Computed values

We ran r2SCAN50 on Zn2GeTe4 (space group I-42m) and found that its computed max. energy gap near EF is 3.515 eV and its computed E_LUMO − E_HOMO is 3.515 eV.

When ScSi₂NbO₈ (space group I4̄) is calculated with r2SCAN50, the computed max. energy gap near EF is 7.823 eV and the computed E_LUMO − E_HOMO is 7.823 eV.

We ran r2SCANh on a Ti(Sc) center (4-fold site) in Sc₂I₃ (space group C2/m) (12.5% Ti-doped) and found that its computed max. energy gap near EF is 0.943 eV, its computed E_LUMO − E_HOMO is 0.943 eV, its net magnetic moment of the simulation cell (spin only) is 1 Bohr magnetons and its highest spin magnetic moment among all atomic sites is 1.289 Bohr magnetons.

When a S(Se)⁰ center (site 2 of 3) in Zn₆S₂Se₃Te (space group Cm) (36 atoms/cell) is calculated with HSE06, the computed max. energy gap near EF is 2.087 eV and the computed E_LUMO − E_HOMO is 2.087 eV.